Computed values

When the La2NiS4(100) surface in I4/mmm (film 9.4 angstroms in thickness) is calculated with PW91 (remark: doubtful: it includes the strain energy of another functional's geometry), the surface energy γ is 0.48 J/m².

When a two-dimensional crystal of Bi2Sb2STe5 in Pm (1L) is calculated with PBE+D3(BJ), the mean NN distance is 2.930 Å, the vertical distance between the top and bottom atoms is 7.570 Å, the a is 4.242 Å and the lattice parameter b is 7.338 Å.

When a Sb-on-S substitution (Sb(S)) (site 1 of 4) in Sn3PtS8 in P-1 (substituted fraction x = 1/16) is calculated with PBE (remark: doubtful: the moment doesn't fit the electron count, so bands are partly filled on this k-mesh), the total spin moment per cell is 0.778 μB and the max. atomic spin moment ms is 0.381 μB.

We ran PBE0@PBE on a sheet of In2SeS in R3m (3 layers) (remark: doubtful) and found that its conduction band minimum below the vacuum level is 4.53 eV.

When Sb4Se3Te3 in C2/m is calculated with MACE-MPA-0 (machine-learned potential), the isotropic shear modulus μ (Hill approximation) is 11.26 GPa, the Young's modulus E in the Hill approximation is 28.42 GPa, the Voigt-Reuss-Hill Poisson ratio ν_VRH is 0.262, the vL (polycrystal) is 2.462 km/s, the polycrystalline transverse sound velocity is 1.399 km/s and the θD^el is 145.9 K.

When an Ag-on-Hg substitution (Ag(Hg)) in Cd2HgZnS4 in P3m1 (substituted fraction x = 1/4) is calculated with PBE (remark: doubtful: the moment doesn't fit the electron count, so bands are partly filled on this k-mesh), the total spin moment per cell is 0.556 μB and the max. atomic spin moment ms is 0.111 μB.

We ran WC on the CrPtTe2(11-20) surface in P-3m1 (film 8.3 angstroms in thickness) and found that its net magnetic moment μ is 0.80 μB per atom.

We ran PBEsol on In2Ga3AlSb6 in Cm and found that its theoretical density is 5.411 g/cm3, its mean NN distance is 2.677 Å, its a is 16.43 Å, its lattice parameter b is 4.410 Å, its lattice parameter c is 10.54 Å and its conventional-cell β is 105.9 °.

We ran PBE on Ta substituting for Ti (site 3 of 4) in TiSiC2 in P3m1 (1 in 12) (remark: doubtful) and found that its total spin moment per cell is 0.000 μB and its max. atomic spin moment ms is 0.000 μB.

We ran PBEsol on the HfTiSi2(010) surface in Pmc2_1 (film 5.1 angstroms in thickness) and found that its average DOS within approximately ±0.2 eV of the Fermi level is 1.081 states/eV per atom.

When Bi substituting for Ti in a sheet of TiSe2 (25% Bi) is calculated with PBEsol (remark: doubtful), the average DOS within approximately ±0.4 eV of the Fermi level is 0.373 states/eV per atom.

We ran PBEsol on the neutral Cu interstitial (Cu(i)) in zinc-blende hafnium carbide (32-atom simulation cell, C-rich chemical potentials) and found that its defect formation energy is -0.95 eV.